Formula & Case & Functional & Remark & Result \\
\hline
β-Si3N4(0001) surface with 6.0 NH2/nm² and 6.0 NH/nm² & reaction N-GaEt2* + NH3 + NH3 → N-GaEt(NH2)* + C2H6 + NH3 (co-reactant's ligand exchange; following N-H* + GaEt3 → N-GaEt2* + C2H6; the grafted Ga is bonded to one N and one NH2 of the surface), cell area 1.50 nm² & RPBE//r2SCAN+rVV10 & not checked against measurements; other bonds change too & reaction energy (from the separated reactants to the separated products) -1.33 eV; desorption energy of both gaseous products -0.49 eV \\
CHOH adsorbed on Ru(10-15) precovered with 5.9 C2H5 per nm² & 1.35 nm² cell & RPBE//rev-vdW-DF2 & the same calculation in rev-vdW-DF2 missed its lab check on clean surfaces; the layer rearranges into a higher form than its reference, and a lower one may exist; the layer has a lower arrangement that the search missed; the search may have missed a lower arrangement of the layer & formation energy (against CH4(g), H2O(g) and H2(g)) 2.38 eV; change in adsorption energy from the clean surface (positive if weaker) 0.88 eV \\
tin at the coincidence-lattice interface between the (001) faces of W and TiN & Γ = 1/0.80 atoms/nm², 8:9 interface supercell, twisted by 45°, TiN lattice strained -0.2% and -0.2% & RPBE & the same calculation in r2SCAN missed its lab check; an idealized interface, with no sites tried inside the TiN & Rice-Wang change in the work of separation per solute atom (negative if embrittling) (solute on the TiN fracture surface) 0.67 eV \\
TaCl5 adsorbed on amorphous HfO2 (F: 6.7 nm⁻²) & adsorbed without dissociation, 0.84/nm² & r2SCAN+rVV10 & one small patch, and a learned potential made the glass; the surface is metastable, as it has a lower form & net Bader charge on the adsorbate 0.02 e; vacuum level shift on adsorption -0.29 eV \\